{"compound": "GaTiTaO6", "space_group": "P42nm", "method": "DD-r2SCANH with spin-orbit coupling", "calculated band gap [eV]": 3.99}
{"compound": "Mg8Hg7PbSi16As32", "space_group": "I-4", "method": "HSEsol", "calculated band gap [eV]": 0.57}
{"compound": "Ag7CuGa8Se8S8", "space_group": "P1", "method": "DD-r2SCANH with spin-orbit coupling", "calculated band gap [eV]": 2.00}
{"compound": "Cd3BeS4", "space_group": "I-42m", "method": "DD-RSH-CAM with spin-orbit coupling", "calculated band gap [eV]": 3.25}
{"compound": "Y3Mg3N", "space_group": "Fd-3m", "method": "hybrid DFT (HSE06)", "calculated band gap [eV]": 0.00}
{"compound": "K4SiSe4", "space_group": "P42/nmc", "method": "hybrid DFT (HSE06)", "calculated band gap [eV]": 3.25}
{"compound": "MgTi3O6", "space_group": "R-3", "method": "r2SCAN+U", "calculated band gap [eV]": 1.05}
{"compound": "PdSi29N40", "space_group": "P1", "method": "hybrid DFT (HSE06)", "calculated band gap [eV]": 1.57}
{"compound": "Ba3Ga4O9", "space_group": "P-1", "method": "hybrid DFT (HSE06)", "calculated band gap [eV]": 4.69}
{"compound": "PdSi7O16", "space_group": "C2", "method": "hybrid DFT (HSE06)", "calculated band gap [eV]": 1.74}
{"compound": "Cs8Mg4MoO4(SeO4)7·24H2O", "space_group": "P1", "method": "hybrid DFT (HSE06)", "calculated band gap [eV]": 6.24}
{"compound": "Mg3Zn12SnSe16", "space_group": "I-4m2", "method": "DD-RSH-CAM with spin-orbit coupling", "calculated band gap [eV]": 1.20}
{"compound": "Al2Ge2O7", "space_group": "C2/c", "method": "G0W0 with spin-orbit coupling", "calculated band gap [eV]": 7.01}
{"compound": "Na2PdSe2", "space_group": "Cmc21", "method": "r2SCANh", "calculated band gap [eV]": 1.51}
{"compound": "CdIr2O6", "space_group": "P-31m", "method": "DFT (r2SCAN)", "calculated band gap [eV]": 0.41}
{"compound": "Bi6WO12", "space_group": "R-3", "method": "hybrid DFT (HSE06)", "calculated band gap [eV]": 3.41}